DFT results

Formula; Space group; System; Method; Remark; Result
wurtzite AlN with 8.33% Y on the cation sublattice; -; uniform switching path through layered-hexagonal, (0001) film, ε_biax = +3%, one quasirandom Al₄₄Y₄N₄₈ cell; DFT (LDA); not checked against measurements; "energy barrier for polarization reversal 172.4 meV per formula unit; E_reversed − E_initial (dopants fixed in place) 0.4 meV per formula unit"
gas-phase protolysis TaH3Cp2 + CH3OH → TaH3(CH3O)Cp + CpH; -; -; ωB97M-V//ωB97X-D3(BJ); this method missed its lab check on activation energies; activation enthalpy at 298 K relative to the separated reactants on the singlet surface 138.8 kJ/mol
the reaction Zr(N(CH3)2)(Cp)* → Zr(N(CH3)2)* + (Cp)* on Al-terminated D023-ZrAl3(110); -; -; harmonic transition-state theory on r²SCAN+rVV10//rev-vdW-DF2; the same calculation in rev-vdW-DF2 missed its lab check on barriers; "base-10 logarithm of the forward reaction rate constant in s⁻¹ at 200 °C -11.1; base-10 logarithm of the forward reaction rate constant in s⁻¹ at 300 °C -6.6; base-10 logarithm of the forward reaction rate constant in s⁻¹ at 400 °C -3.5; log10 of the reverse reaction rate per site in s⁻¹ at unit coverages and 300 °C 6.9"
HfZrO₄; Pc; N–W defect pair (NO–WHf), polar orthorhombic phase, Hf and Zr in alternate (001) planes, charge -1, spin 1, on the O site with 2 Hf and 2 Zr at a mean 2.19 Å, about C1 symmetry, nucleus: W with 1 N at 2.05 Å and 6 O at 2.06 to 2.30 Å, part of the defect and with the most spin; DD-PBE0 on HSE06 geometries; "transition-metal guests' couplings missed their lab check; much of the isotropic part may be the PAW potential's error; the PAW potential made test molecules' isotropic parts too large; the orbital term is left out, and may be large; the isotropic part lacks core polarization"; ¹⁸³W Fermi contact coupling a_iso -194 MHz